[PBEsol on HSE06 geometries] amorphous InGaZnO₄ capped with amorphous SiO₂, O vacancy with 2 N in place of 2 O beside it (charge +5; spin moment 1 μB; 1.4 Å into the amorphous InGaZnO4 from the interface; nearest its centre are O at 1.6 Å, O at 2.1 Å and N at 2.1 Å) in a stack (remark: atoms' shifts narrowly missed their lab check; one small model of the interface; includes a wider rearrangement of the stack; an unsure alignment; atoms move off their sites; the defect has rebonded away from its first site): initial-state O 1s binding-energy shift caused by the defect (one atom 5.0 Å from the defect's centre) = 0.42 eV